First-principles data

| Compound | Space group | Method | Remark | Mixing energy relative to MnRhSb and MnRhBi in the F-43m structure [meV per atom] |
|---|---|---|---|---|
| Mn4Rh4Bi3Sb | P-43m | AM05 | doubtful: it includes the strain energy of another functional's geometry | 1.347 |